Simulation summary

Q: What does r2SCAN+U+rVV10 give for MoOF (No. 12)?
A: The conduction-band mass along the layers is 2.4 m₀, the electron DOS mass m_de is 9.7 m₀, the effective DOS N_c (T = 300 K) is 7.5e+20 cm^-3, the E(next same-spin CB) − E(lowest CB) is 0.00 eV, the effective mass of a hole (m*_h) is 5.0 m₀ and the in-plane hole mass is 3.4 m₀.

Task: estimate the DFT-HSE06 result for ordered VBr2.5Cl0.5 (No. 1).
Answer: computed bandgap 2.56 eV

Q: What does DFT-r2SCAN give for platinum palladium germanide (Pt2PdGe) (No. 69)?
A: The interband imaginary permittivity ε″ at 0.5 eV is 57, the interband imaginary permittivity ε″ at 0.75 eV is 43, the interband imaginary permittivity ε″ at 1 eV is 34, the interband imaginary permittivity ε″ at 1.25 eV is 35, the interband imaginary permittivity ε″ at 1.5 eV is 42 and the interband imaginary permittivity ε″ at 2 eV is 33.

Task: estimate the DFT-r2SCAN result for YMg3Ni8 (R3m).
Answer: 4d-projected local density of states at the Fermi level per eV per yttrium atom 0.77 and 3d-projected local density of states at the Fermi level per eV per nickel atom 1.16

Task: estimate the r2SCAN+rVV10 result for K3TaTe2S2 (No. 42).
Answer: electron effective mass along b 0.61 m₀, effective electron mass in the a direction 1.6 m₀ and effective electron mass in the c direction 2.6 m₀

Task: estimate the DFT-r2SCAN result for PrMo2Si2C (No. 123).
Answer: bulk modulus K 179 GPa

Q: What does DFT-r2SCAN give for Ba2MnZn2As2O2 (No. 139)?
A: The net magnetic moment μ is 0.00 Bohr magnetons per atom.

Q: What does DFT-r2SCAN give for scandium iron nickel phosphide (ScFeNiP2) (No. 119)?
A: The density of states at the Fermi level is 0.36 per eV per atom.

Task: estimate the DFT-HSE06 result for CdTe (P42/mnm).
Answer: computed direct band gap 1.69 eV, computed E_gap with SO coupling 1.39 eV and computed direct band gap with SOC 1.39 eV
Experimentally, CdTe (F-43m) has a band gap of 1.44 eV (298 K) and a band gap of 1.56 eV (0 K).

Q: What does r2SCAN+rVV10 give for Bi3SbAs4 (No. 221)?
A: The computed bandgap is 0.00 eV.

Q: What does DFT-r2SCAN give for intermetallic Nb2Ru3Pd3 (No. 47)?
A: The elastic constant C11 is 377 GPa, the elastic constant C12 is 175 GPa, the elastic constant C13 is 205 GPa, the elastic constant C22 is 380 GPa, the elastic constant C23 is 201 GPa and the elastic constant C33 is 361 GPa.

Q: What does DFT-r2SCAN give for GeP7 (No. 14)?
A: The CBM effective mass is 0.73 m₀.

Task: estimate the r2SCAN+rVV10 result for C10H8Cl3N3OS (No. 2).
Answer: elastic constant C45 -4.5 GPa, elastic constant C46 -0.7 GPa and elastic constant C56 0.6 GPa

Task: estimate the DFT-r2SCAN result for intermetallic Zr2Ag (No. 139).
Answer: main component V_zz of the EFG tensor at Zr 0.36 ×10²¹ V/m², η_Q(Zr) 0.00, absolute value of the nuclear quadrupole coupling constant of zirconium 1.52 MHz, highest zero-field quadrupole resonance frequency of the Zr nuclei 0.455 MHz, main component V_zz of the EFG tensor at Ag -5.89 ×10²¹ V/m² and η_Q(Ag) 0.00

Q: What does r2SCAN+U give for CeTiO3Cl (No. 12)?
A: The O 2p orbital occupancy per atom is 4.8, the band center ε_2p − E_VBM of occupied O states is -4.52 eV, the Cl 3p orbital occupancy per atom is 5.4 and the band center ε_3p − E_VBM of occupied Cl states is -4.40 eV.

Task: estimate the DFT-r2SCAN result for intermetallic V2AuAl (No. 139) (remark: With all its spins parallel, the crystal lies 153 meV per spin above this order in r2SCAN, which is far less than in the model. So its spins don't follow the model, and none of these values can be relied on).
Answer: avg. spin mag. moment per V (own + induced) 1.68 Bohr magnetons

Task: estimate the DFT-r2SCAN result for intermetallic Mg2Pt3Cu2 (No. 65).
Answer: reflectivity at 450 nm 56 %, reflectivity at 550 nm 58 %, reflectivity at 633 nm 57 % and reflectivity at 650 nm 57 %

Task: estimate the r2SCAN+rVV10 shifted to the HSE06 gap result for (C4H4N2)(C4H4O4) (No. 2).
Answer: long-wavelength limit of the optical refractive index n_∞ 1.72, high-frequency dielectric constant 2.95, real part of the complex refractive index at 589 nm 1.75, Δn(λ → ∞) 0.417, birefringence at 589 nm 0.460 and reciprocal dispersive power 27

Q: What does r2SCAN+rVV10 shifted to the HSE06 gap give for PuSe2IBr (No. 2)?
A: The computed onset–gap separation (E_onset − E_gap) is 0.14 eV, the E_onset (direct absorption, α = 10/μm) is 1.25 eV, the absorption coefficient at 589 nm from direct transitions is 8.0 per μm and the maximum theoretical PV efficiency for a 0.5-micrometer-thick absorber (direct absorption only) is 26.6 %.

Q: What does DFT-r2SCAN give for Ni5Ga2Sb (I4/mmm)?
A: The width of the hyperbolic frequency range is 0.00 eV and the mean interband ε″ (800–2500 nm) is 56.

Q: What does r2SCAN+rVV10 give for SnCl4·8H2O (No. 15)?
A: The CBM effective mass is 1.20 m₀.

Q: What does DFT-r2SCAN give for CaAg2(CO3)2 (No. 148) (remark: elastically unstable)?
A: The elastic constant C11 is 124 GPa, the elastic constant C12 is 83.4 GPa, the elastic constant C13 is 59.4 GPa, the elastic constant C33 is 72.9 GPa, the elastic constant C44 is -12.6 GPa and the elastic constant C14 is 2.6 GPa.

Q: What does DFT-r2SCAN give for titanium copper hydride (Ti2CuH2) (No. 139)?
A: The wavelength of the reflectance dip is 400 nm and the R_min at the reflectivity dip is 37 %.

Q: What does r2SCAN+U+rVV10 give for NaYMnBr6 (P-31c)?
A: The θ_CW is -2.3 K.

Q: What does DFT-r2SCAN give for intermetallic Pd5Zn2In (No. 139)?
A: The bulk modulus K is 160 GPa.

Task: estimate the DFT-r2SCAN result for barium platinum boride (Ba3Pt7B2) (No. 166).
Answer: small-sphere absorption in water over the 400–700 nm range 18 μm²/μm³ and small-sphere absorption in water over the 700–1350 nm range 5.5 μm²/μm³

Task: estimate the DFT-r2SCAN result for sodium lithium rhodium oxide (NaLiRhO3) (No. 12).
Answer: first-neighbor distance r(Rh–O) 2.00 Å, first-neighbor distance r(Li–O) 2.06 Å and first-neighbor distance r(Na–O) 2.29 Å

Q: What does DFT-r2SCAN give for intermetallic Mg5Rh4Au (No. 123)?
A: The computed bandgap is 0.00 eV.

Task: estimate the r2SCAN shifted to the HSE06 gap result for zinc technetium fluoride (ZnTcF6) (No. 163).
Answer: E_onset (direct absorption, α = 1/μm) 4.49 eV, computed onset–gap separation (E_onset − E_gap) 0.10 eV, E_onset (direct absorption, α = 10/μm) 6.54 eV, absorption coefficient at 589 nm from direct transitions 0.00 per μm and maximum theoretical PV efficiency for a 0.5-micrometer-thick absorber (direct absorption only) 0.0 %

Q: What does DFT-r2SCAN give for YScPd4Al2 (P-6m2)?
A: The Al 3p orbital occupancy per atom is 2.2 and the occupied Al 3p band centre relative to E_F is -3.02 eV.

Task: estimate the DFT-r2SCAN result for RhPt12Ga3 (P4/mmm).
Answer: density of states at the Fermi level 0.85 per eV per atom

Q: What does r2SCAN+U give for yttrium chromium titanium oxide (Y2CrTiO6) (No. 14)?
A: The elastic constant C44 is 105 GPa, the elastic constant C55 is 81.3 GPa, the elastic constant C66 is 92.1 GPa, the elastic constant C15 is -15.3 GPa, the elastic constant C25 is 0.7 GPa and the elastic constant C35 is 5.2 GPa.